Calculated properties

* ordered Mg₀.₆Zn₀.₄Te in I-4m2: DFT-PBEsol lowest optical-branch frequency at the BZ center (negative for an imaginary mode) 31.71 cm^-1
* TaMo₄ in I4/m, (001) plane strained biaxially by +2.4%: CHGNet 0.3.0 (machine-learned potential) lowest optical-branch frequency at the BZ center (negative for an imaginary mode) 50.14 cm^-1
* Ti2SSeTe2 in P3m1, -2.4% biaxial strain in the (0001) plane: r2SCAN+rVV10 lowest optical-branch frequency at the BZ center (negative for an imaginary mode) 23.82 cm^-1
* lithium aluminum disulfide in R-3m: DFT-PBEsol lowest optical-branch frequency at the BZ center (negative for an imaginary mode) 194.7 cm^-1, average κ_L at 300 K 6.687 W/mK, κ_ph(300 K) perpendicular to the c axis 8.838 W/mK, c-axis lattice thermal conductivity at 300 K 2.386 W/mK, Tr(κ_L)/3 at 300 K with zero isotopic mass variance 6.757 W/mK, mean high-frequency relative permittivity 5.959